Crystal  Space group  Case  Theory  Remark  Result
tetragonal (P42/nmc) HfO2 with Ce on 18.8% of the cation sites  -  stress-free, one quasi-random Hf26Ce6O64 cell  r2SCAN+rVV10  not checked against measurements; the tetragonal cell is distorted, and is tetragonal only on average  Hill average of the bulk modulus, KH 221 GPa; GH 71 GPa
gas-phase dissociative ionization e⁻ + allyl → CH2CHCH⁺ (rearranged) + H + 2 e⁻  -  parent molecule: allyl radical  B2GP-PLYP-D3(BJ)//ωB97X-D3(BJ)  not checked against measurements  thermochemical threshold at 0 K 11.88 eV
alpha-AlF3  -  Ge atom occupying an Al lattice site  DD-RSH-CAM  -  nearest-neighbour Ge–F distance, charge state +1 1.75 Å; Ge displacement from the ideal lattice site, charge state +1 0.00 Å; nearest-neighbour Ge–F distance, charge state -1 2.10 Å; Ge displacement from the ideal lattice site, charge state -1 0.01 Å
wurtzite GaN  P63mc  interstitial Pt, net spin 1 μB at charge +1 and 0 μB at charge 0  HSE06 hybrid DFT  -  total mass-weighted distortion ΔQ (+1/0) 2.42 amu^½ Å; largest atomic displacement between the +1 and 0 charge states 0.17 Å